Simulation summary

At the G0W0@ωB97X-D3(BJ)//ωB97X-D3(BJ) level, gaseous Cu(OAc)2 (name: bis(acetato)copper) (remark: not checked against measurements) shows a binding energy of occupied level 31, counted from the highest, with levels of like energy grouped of 30.2 eV and a binding energy of occupied level 32, counted from the highest, with levels of like energy grouped of 33.5 eV.